Calculated properties

According to DFT-r2SCAN, Ta2WMo6 (space group #12) has a formation enthalpy of -0.1 eV atom⁻¹.

At the DFT-r2SCAN level, neutral interstitial O (O_i) in Sc6NbO12 (space group #148) (periodic cell with 38 atoms) shows a density of electronic states g(E) within roughly 0.4 eV on either side of the Fermi level of 0.423 states/eV per atom.

At the DFT-r2SCAN level, Hf5TiCN5 (space group #6) shows an a-axis lattice constant of 5.528 Å, a cell length b of 3.193 Å and a lattice constant c of 7.783 Å.

According to DFT (LDA), BaGeAs (space group #187) has a density of electronic states g(E) within roughly 0.2 eV on either side of the Fermi level of 0.452 states/eV per atom and a mean Fermi velocity ⟨vF⟩ of 6.481 10⁵ m/s.

At the DFT-HSE06 level, the neutral C vacancy (VC) (site 1 of 3) in Si3C (space group #146) (periodic cell with 48 atoms) shows a calculated largest energy gap near the Fermi level of 0.526 eV and a calculated E_gap (HOMO-LUMO) of 0.000 eV.

At the DFT-r2SCAN level, Mn2VGeN (space group #140) (remark: doubtful) shows a D_calc of 6.545 g cm⁻³, a nearest-neighbor distance averaged over all atoms of 2.125 Å, an a-axis lattice constant of 5.534 Å, a lattice constant c of 8.199 Å and an average distance from V to its 2 nearest neighbors of 2.050 Å.

At the WC level, a substitutional Br impurity at the P site (BrP) in c-BP (1 out of 27) (remark: doubtful) shows a net μ_spin per cell of 0.380 Bohr magnetons and a largest on-site spin moment of 0.048 Bohr magnetons.

At the DFT (LDA) level, a neutral Si-on-Se antisite (SiSe) in a sheet of Si2Se (24-atom host supercell, Se-rich regime) (remark: doubtful: it includes the strain energy of another functional's geometry) shows a ΔEf of 2.1 eV.

At the DFT-r2SCAN level, a substitutional La impurity at the Ra site (La_Ra) in Ra2VNbO6 (space group #139) (1 out of 6) (remark: not the ground state) shows a density of electronic states g(E) within roughly 0.4 eV on either side of the Fermi level of 0.170 states/eV per atom, a spin polarization near the Fermi level of 97.34 %, a net μ_spin per cell of 7 Bohr magnetons and a largest on-site spin moment of 2.066 Bohr magnetons.

According to DFT-r2SCAN, a substitutional Mg impurity at the Al site (MgAl) in MnAl (space group #221) (1 out of 16) has an energy of substitution of 0.7 eV.

At the DFT-r2SCAN level, PbFCl-type NdSF shows a largest on-site spin moment of 2.711 Bohr magnetons.

According to AM05, the NaLuSe2 (11-20) surface (space group #166) (10.0 Å thin film) has a calculated band gap Eg of 1.7 eV.

According to DFT-PBEsol, Ta2Te2Se (space group #6) has a nearest-neighbor distance averaged over all atoms of 2.677 Å, a cell length b of 3.453 Å, an average distance from Se to its 3 nearest neighbors of 2.616 Å and an average distance from Te to its 3 nearest neighbors of 2.783 Å.

According to r²SCAN+SOC, the ordered InAs0.5Sb0.5 (110) surface (space group #26) (11.6 Å thin film) (remark: doubtful: it includes the strain energy of another functional's geometry) has a γ_surf of 0.4 J/m^2.

At the DFT-HSE06 level, ordered MgGa0.5In1.5O4 (space group #160) shows a volume of 12 Å³ per atom.

At the DFT-PBEsol level, Zn substituting for Al (next to 9 Al and 3 Pt) in PtCu3Al3 (space group R3m) (1 in 12) shows an energy of substitution of 0.3 eV.

According to DFT-PBEsol, the (110) surface of Al2CS (space group I-42d) (7.1 Å film) has an ionisation energy of 5.3 eV.

At the DFT-r2SCAN level, a substitutional Br impurity at the S site (BrS) (site 1 of 2) in Cs2Ni3S4 (space group #194) (1 out of 16) shows an energy of substitution of 0.9 eV.

At the PET-MAD-S 1.6 (machine-learned potential) level, the neutral Au vacancy (VAu) (14-fold site) in Au10Zn2Bi (space group #2) (26-atom supercell, elemental reference states) shows a ΔEf of 0.2 eV.

At the HSE03 level, the Ba2AuCu (010) surface (space group #38) (6.8 Å thin film) shows a workfunction of 2.9 eV.

According to GAM, the RbCaBrI2 (010) surface (space group #11) (4.6 Å thin film) has an ionisation energy of 6.3 eV.

According to PBEsol+DMFT, SmCoGe (space group #62) has a largest persistent d-electron local moment in the paramagnet of 0.188 Bohr magnetons, a highest instantaneous on-site magnetic moment of the d electrons of 1.448 Bohr magnetons and a quasiparticle mass enhancement factor m*/mb of 1.343.

At the DFT-r2SCAN level, LaYBi (space group P4/nmm) shows a volume of 33 Å³ per atom.

According to DFT-PBEsol, a substitutional Se impurity at the Cl site (SeCl) in Cs2NaBiCl6 (space group #225) (1 out of 18) has a net μ_spin per cell of 1 Bohr magnetons and a largest on-site spin moment of 0.652 Bohr magnetons.